Computed values

Sc2CI2 in P-3m1 by r2SCAN+D4 → crystal density 5.06 g/cm^3, energy above the convex hull of competing phases 32 meV/atom